Computed values

amorphous (ZrO$_2$)$_{0.43}$(La$_2$O$_3$)$_{0.163}$(SiO$_2$)$_{0.256}$(HfO$_2$)$_{0.151}$
functional: r2SCAN
remark: a learned potential made the glass
total dielectric constant (electronic + ionic): 17.0

amorphous As30Si16S27Se27
functional: r2SCAN
remark: a learned potential made the glass
total dielectric constant (electronic + ionic): 7.32

amorphous Sn29Hf27In24Ga20 oxide
functional: r2SCAN
remark: a learned potential made the glass
total dielectric constant (electronic + ionic): 15.8

amorphous Al$_{0.56}$Si$_{0.44}$O$_{1.07}$N$_{0.44}$
functional: r2SCAN
remark: a learned potential made the glass
total dielectric constant (electronic + ionic): 7.41

amorphous Al68Hf11La11Si10 oxynitride with 17% N
functional: r2SCAN
remark: a learned potential made the glass
total dielectric constant (electronic + ionic): 11.1

amorphous Al$_{0.63}$Zr$_{0.37}$O$_{0.83}$N$_{0.57}$
functional: r2SCAN
remark: a learned potential made the glass
total dielectric constant (electronic + ionic): 15.8

amorphous Si93Zn7 oxide
functional: r2SCAN
remark: a learned potential made the glass
total dielectric constant (electronic + ionic): 4.16

amorphous Si61Al33Y6 oxynitride with 28% N
functional: r2SCAN
remark: a learned potential made the glass
total dielectric constant (electronic + ionic): 7.19

amorphous (HfO$_2$)$_{0.542}$(Al$_2$O$_3$)$_{0.157}$(ZrO$_2$)$_{0.253}$(La$_2$O$_3$)$_{0.048}$
functional: r2SCAN
remark: a learned potential made the glass
total dielectric constant (electronic + ionic): 18.8

amorphous HfO$_2$–TiO$_2$ (61 mol% HfO$_2$, 39 mol% TiO$_2$)
functional: r2SCAN
remark: a learned potential made the glass
total dielectric constant (electronic + ionic): 22.8

amorphous (Al$_2$O$_3$)$_{0.65}$(P$_2$O$_5$)$_{0.24}$(B$_2$O$_3$)$_{0.11}$
functional: r2SCAN
remark: a learned potential made the glass
total dielectric constant (electronic + ionic): 6.18

amorphous SnO$_2$–Ga$_2$O$_3$–In$_2$O$_3$ (84.4 mol% SnO$_2$, 11.6 mol% Ga$_2$O$_3$, 4 mol% In$_2$O$_3$)
functional: r2SCAN
remark: a learned potential made the glass
total dielectric constant (electronic + ionic): 14.2

amorphous (HfO$_2$)$_{0.652}$(SiO$_2$)$_{0.243}$(Al$_2$O$_3$)$_{0.105}$
functional: r2SCAN
remark: a learned potential made the glass
total dielectric constant (electronic + ionic): 12.7

amorphous Ge$_{35}$Te$_{29}$Se$_{36}$ (at.%)
functional: r2SCAN
remark: a learned potential made the glass
total dielectric constant (electronic + ionic): 16.3

amorphous (HfO$_2$)$_{0.46}$(SiO$_2$)$_{0.391}$(Al$_2$O$_3$)$_{0.149}$
functional: r2SCAN
remark: a learned potential made the glass
total dielectric constant (electronic + ionic): 9.53

amorphous Hf$_{0.92}$Si$_{0.08}$O$_{1.66}$N$_{0.23}$
functional: r2SCAN
remark: a learned potential made the glass
total dielectric constant (electronic + ionic): 19.3

amorphous Ge$_{23}$As$_{46}$Se$_{31}$ (at.%)
functional: r2SCAN
remark: a learned potential made the glass
total dielectric constant (electronic + ionic): 14.7

amorphous (La$_2$O$_3$)$_{0.418}$(HfO$_2$)$_{0.582}$
functional: r2SCAN
remark: a learned potential made the glass
total dielectric constant (electronic + ionic): 23.4

amorphous (Ta$_2$O$_5$)$_{0.802}$(HfO$_2$)$_{0.198}$
functional: r2SCAN
remark: a learned potential made the glass
total dielectric constant (electronic + ionic): 18.4

amorphous (SiO$_2$)$_{0.701}$(B$_2$O$_3$)$_{0.227}$(La$_2$O$_3$)$_{0.071}$
functional: r2SCAN
remark: a learned potential made the glass
total dielectric constant (electronic + ionic): 5.21

amorphous (SiO$_2$)$_{0.667}$(B$_2$O$_3$)$_{0.19}$(ZnO)$_{0.143}$
functional: r2SCAN
remark: a learned potential made the glass
total dielectric constant (electronic + ionic): 4.48

amorphous Al$_{0.63}$Zr$_{0.37}$O$_{0.69}$N$_{0.66}$
functional: r2SCAN
remark: a learned potential made the glass
total dielectric constant (electronic + ionic): 16.0

amorphous Ge$_{27}$Te$_{63}$Se$_{10}$ (at.%)
functional: r2SCAN
remark: a learned potential made the glass
total dielectric constant (electronic + ionic): 21.4

amorphous (TiO$_2$)$_{0.649}$(ZrO$_2$)$_{0.27}$(Al$_2$O$_3$)$_{0.081}$
functional: r2SCAN
remark: a learned potential made the glass
total dielectric constant (electronic + ionic): 26.3